DFT results

At the PET-OMat-S (machine-learned potential) level, CdZnAgPd (#216) (remark: without LO-TO splitting) shows a top zone-centre optical mode of 153 cm-1.

At the HSE06 level, Pd₉MnTa₂ (#139) (ordered I4/mmm structure with 56% unlike-atom pairs) shows a total magnetic moment per atom of 0.43 μB per atom.

At the Buckingham (force field) level, TiO₂ (#141) shows an energy per atom referenced to the P63/mmc structure of -0.10 meV per atom.

According to PBEsol, In₄AgTa₅ (#123) (at a pressure of 8 GPa) has a theoretical E_gap of 0.00 eV.

According to MACE-MPA-0 (machine-learned potential), CuNa₅O₂Te (#123) has a polycrystalline shear modulus in the Voigt-Reuss-Hill approximation of 15.97 GPa, a Hill Young's modulus E_H of 41.17 GPa, an elastic stiffness coefficient c11 of 63.95 GPa, an elastic stiffness coefficient c12 of 14.96 GPa, an elastic stiffness coefficient c13 of 20.24 GPa and an elastic stiffness coefficient c33 of 53.94 GPa.

According to r2SCAN, Cr₆TaGe₆ (#191) has a cell volume per atom of 13.5 Å³/atom.

According to r2SCAN, VCu₃Se₄ (#31) has a formation energy per atom of -0.44 eV atom⁻¹.

At the HSE06 level, Pd3Ni2 (C2/c) (spins alternating (001) planes) shows a theoretical E_gap of 0.00 eV.